First-principles data

Neutral antisite C on the Si sublattice (next to 1 C) in ordered Sn0.5Si2Ge1.5C [No. 8] (30-atom cell) was studied in DFT (r2SCAN) (remark: doubtful: the result may have an error that comes from the set-up or the analysis), where its mean radial shift ⟨Δr⟩ of the defect's first neighbours (negative if inward) equals -0.467 Å.

Within r2SCAN+rVV10, neutral antisite Cr on the Ni sublattice in Cr2NiB2 [No. 127] (40-atom cell, from the pure elements) is found to have an E_form of -0.18 eV.